Simulation summary

With HSE06 on r2SCAN geometries, we obtain for the nearest metal to an H on metal at an O vacancy holding one H (charge +1) in low-density amorphous structure of InGaZnO4 at 5.53 grams per cubic centimetre (remark: such values missed their lab check; a learned potential made the glass; some sites include a lasting rearrangement of the glass) a largest magnitude of the ⁷¹Ga quadrupole coupling constant C_Q over 14 sites where the metal is Ga of 31.9 MHz, a site-to-site variation (1σ) in the magnitude of the ⁷¹Ga nuclear quadrupole coupling constant C_Q among 14 gallium sites of 6.9 MHz, a size of the quadrupole coupling C_Q of ⁷¹Ga (mean over the 11 sites where it's bonded to 3 O and 1 H) of 18.2 MHz and a size of the quadrupole coupling C_Q of ⁷¹Ga (mean over the 3 sites where it's bonded to 4 O and 1 H) of 18.0 MHz.